{"formula": "chd* → cyclo[CH2CHCHCHCHCH]* + H* on the (110) facet of Mo precovered with 10.7 F per square nanometre", "case": "1.12 nm² cell, chd: 1,3-cyclohexadiene", "xc": "RPBE//rev-vdW-DF2", "remark": "the layer has a lower arrangement that the search missed; the layer rearranges into a higher form than its reference, and a lower one may exist", "ETS(covered) − ETS(clean), both relative to the gas phase [eV]": 0.79}
{"formula": "HF(ads) → F(ads) + H(ads) on Ru(0001) with 11.8 F atoms per nm² preadsorbed", "case": "1.02 nm² of surface per periodic cell", "xc": "r2SCAN+rVV10//rev-vdW-DF2", "remark": "the same calculation in rev-vdW-DF2 missed its lab check on clean surfaces' barriers; it binds differently on the clean surface", "ETS(covered) − ETS(clean), both relative to the gas phase [eV]": 1.07}
{"formula": "the reaction SiH3CH3* → CH3* + SiH3* on Si-terminated CoSi2(111) precovered with 3.4 (EtCp) per nm²", "case": "1.49 nm² cell", "xc": "r2SCAN+rVV10//rev-vdW-DF2", "remark": "the same calculation in rev-vdW-DF2 missed its lab check on clean surfaces' barriers; the layer has a lower arrangement that the search missed; only an estimate, as no saddle converged; the clean surface's cell may differ in width", "ETS(covered) − ETS(clean), both relative to the gas phase [eV]": 1.64}
{"formula": "reaction Ni(CH2CHCH2)(Cp)* → Ni(CH2CHCH2)* + (Cp)* on Ni-terminated δ-Ni2Si(100) (axes b < a < c) precovered with 7.6 H per nm²", "case": "1.05 nm² of surface per periodic cell", "xc": "r2SCAN+rVV10//rev-vdW-DF2", "remark": "the same calculation in rev-vdW-DF2 missed its lab check on clean surfaces' barriers; the layer rearranges into a higher form than its reference, and a lower one may exist; it binds differently on the clean surface", "ETS(covered) − ETS(clean), both relative to the gas phase [eV]": 1.17}